Simulation summary

compound & symmetry & functional & remark & result & expt. \\
\hline
La$_{2}$Te$_{3}$ & Pnma & r2SCAN+rVV10 & - & theoretical minimum vertical gap between the valence and conduction bands 0.37 eV; theoretical electronic band gap E$_{g}$ with SOC included 0.22 eV & La2Te3 (I-43d): band gap 1.4 eV \\
NiNb$_{2}$Te$_{2}$O$_{10}$ & P-1 & DFT-HSE06 & - & theoretical minimum vertical gap between the valence and conduction bands 4.15 eV; theoretical electronic band gap E$_{g}$ with SOC included 4.03 eV & - \\
Tl3Sc2US6 & C2/m & DFT-HSE06 & - & theoretical minimum vertical gap between the valence and conduction bands 0.94 eV & - \\
RbTmS$_{2}$ & R-3m & DFT-HSE06 & 4f levels left out & theoretical minimum vertical gap between the valence and conduction bands 4.07 eV & - \\
SrAg$_{2}$NpCl$_{8}$ & P-1 & r2SCAN+U & - & theoretical minimum vertical gap between the valence and conduction bands 1.38 eV; theoretical electronic band gap E$_{g}$ with SOC included 1.41 eV & - \\
TlTm$_{2}$CuS$_{4}$ & Cmcm & DFT-HSE06 & 4f levels left out & theoretical minimum vertical gap between the valence and conduction bands 2.18 eV; theoretical electronic band gap E$_{g}$ with SOC included 1.72 eV; theoretical lowest direct energy gap with spin–orbit effects 2.16 eV & - \\
C18H10BrFNNiS10 & P1 & DFT-HSE06 & - & theoretical minimum vertical gap between the valence and conduction bands 0.85 eV & - \\
Na$_{2}$MgTeS$_{4}$ & Imma & DFT-HSE06 & - & theoretical minimum vertical gap between the valence and conduction bands 1.71 eV; theoretical electronic band gap E$_{g}$ with SOC included 1.04 eV; theoretical lowest direct energy gap with spin–orbit effects 1.65 eV & - \\